Relaxed structures from a DFT study of Zn on Ti's site in TiO2 (I41/amd)

They can include metastable forms, forms that only their symmetry keeps from distorting, and reference structures, such as a clean host or a free molecule. Many lattices were held, and may come from another functional. Learned potentials proposed many of the starting structures, and made any amorphous part.

A supercell with the defect (108 O, 53 Ti and 1 Zn atoms), relaxed in r2SCAN:
162
Lattice="-3.7775 7.5551 9.5809 -7.5551 3.7775 -9.5809 -13.2214 -1.8888 4.7904" pbc="T T T"
O -15.139 2.846 -6.393
O -11.412 2.83 -6.335
O -7.629 2.834 -6.34
Ti -9.553 2.838 -5.985
Ti -13.273 2.861 -5.97
Ti -5.945 2.841 -5.763
O -13.252 4.733 -5.568
O -9.488 4.721 -5.567
O -16.934 2.838 -4.049
O -13.232 2.835 -3.977
O -9.444 2.834 -3.967
O -9.435 6.61 -4.009
O -5.731 2.836 -3.884
Ti -17.001 4.723 -3.595
Ti -13.219 4.732 -3.579
Ti -9.455 4.716 -3.584
O -15.115 4.742 -3.182
O -11.341 4.746 -3.181
O -7.565 4.754 -3.164
O -17.32 0.961 -1.834
O -5.651 0.926 -1.576
O -9.404 0.95 -1.587
O -1.89 0.963 -1.613
O -20.778 4.706 -1.609
O -17.007 4.697 -1.607
O -13.232 4.686 -1.596
O -9.453 4.711 -1.593
O -5.667 4.748 -1.572
O -13.225 8.481 -1.613
O -9.434 8.478 -1.63
O -13.144 0.942 -1.535
Ti -14.884 0.948 -1.167
Ti -7.515 0.943 -1.173
Ti -3.756 0.947 -1.177
Ti -18.9 4.719 -1.198
Ti -15.122 4.716 -1.203
Ti -7.574 4.71 -1.193
Ti -11.34 4.751 -1.177
Ti -11.324 8.547 -1.201
Ti -11.21 0.963 -1.136
O -15.169 2.803 -0.811
O -11.312 2.839 -0.783
O -7.537 2.834 -0.784
O -3.773 2.838 -0.787
O -18.884 6.605 -0.794
O -15.107 6.598 -0.798
O -11.346 6.609 -0.801
O -7.575 6.6 -0.796
O -18.937 2.845 -0.723
O -15.095 0.949 0.789
O -7.555 0.948 0.799
O -3.827 0.95 0.789
O -11.295 0.951 0.802
O -18.87 4.74 0.809
O -15.113 4.71 0.781
O -11.334 4.734 0.795
O -7.559 4.729 0.8
O -15.16 8.484 0.778
O -11.252 8.495 0.754
Ti -15.115 2.84 1.211
Ti -7.555 2.841 1.208
Ti -3.778 2.828 1.21
Ti -18.887 2.889 1.25
Ti -11.343 2.877 1.198
Ti -22.678 6.599 1.178
Ti -18.875 6.625 1.197
Ti -15.099 6.612 1.192
Ti -7.553 6.612 1.202
Ti -11.326 6.687 1.18
Ti -15.147 10.378 1.19
Zn -11.495 10.39 1.182
O -17.004 2.823 1.618
O -13.227 2.829 1.591
O -5.672 2.85 1.612
O -9.443 2.85 1.607
O -20.769 6.601 1.58
O -16.992 6.606 1.611
O -13.223 6.637 1.6
O -9.431 6.625 1.615
O -13.375 10.383 1.669
O -11.333 -0.933 3.163
O -15.113 2.844 3.181
O -7.56 2.843 3.19
O -3.783 2.836 3.187
O -11.338 2.857 3.184
O -18.881 6.593 3.178
O -15.111 6.609 3.183
O -11.334 6.632 3.187
O -7.559 6.631 3.189
Ti -9.468 -0.886 3.55
Ti -20.785 6.56 3.541
Ti -13.21 -0.986 3.595
Ti -16.998 2.826 3.61
Ti -13.22 2.813 3.605
Ti -5.671 2.849 3.596
Ti -1.883 2.825 3.587
Ti -9.452 2.859 3.581
Ti -16.994 6.587 3.587
Ti -13.219 6.6 3.595
Ti -9.456 6.618 3.595
Ti -5.674 6.621 3.593
O -20.75 8.498 3.923
O -13.229 0.952 3.982
O -9.472 0.965 3.983
O -16.991 4.723 4.011
O -13.227 4.726 3.995
O -9.449 4.733 4.001
O -5.672 4.734 3.995
O -17.016 8.494 4.026
O -13.255 8.498 4.019
O -9.478 8.493 4.067
O -13.142 -0.934 5.542
O -20.699 6.61 5.534
O -16.991 2.833 5.592
O -13.218 2.831 5.572
O -9.437 2.83 5.577
O -5.672 2.842 5.583
O -16.983 6.609 5.594
O -13.212 6.605 5.583
O -9.431 6.591 5.605
O -5.667 6.626 5.571
Ti -20.537 8.495 5.796
Ti -16.889 8.494 5.945
Ti -13.217 0.881 5.963
Ti -16.993 4.718 6.003
Ti -13.217 4.698 5.977
Ti -9.437 4.703 6
Ti -5.658 4.724 5.991
Ti -9.421 8.445 6.025
Ti -13.176 8.491 5.97
O -15.112 0.913 6.389
O -11.322 0.944 6.399
O -18.885 4.713 6.4
O -15.108 4.718 6.398
O -11.331 4.716 6.395
O -7.554 4.725 6.392
O -3.778 4.714 6.362
O -15.08 8.499 6.418
O -11.322 8.47 6.413
O -7.554 8.511 6.402
O -18.811 8.495 6.465
O -22.236 8.493 6.744
O -13.216 4.712 7.976
O -9.442 4.709 7.975
O -17 4.752 7.986
Ti -15.1 4.721 8.383
Ti -11.335 4.715 8.375
Ti -7.548 4.716 8.378
O -3.784 6.612 8.614
O -15.113 2.829 8.773
O -18.947 6.645 8.769
O -15.077 6.612 8.787
O -11.322 6.606 8.792
O -7.545 6.607 8.791
O -15.109 4.717 10.365
O -11.333 4.72 10.368
Ti -18.885 6.613 10.786
Ti -15.127 6.603 10.76
Ti -11.34 6.605 10.771
O -17.002 6.631 11.144
O -13.226 6.614 11.163
O -9.484 6.606 11.213
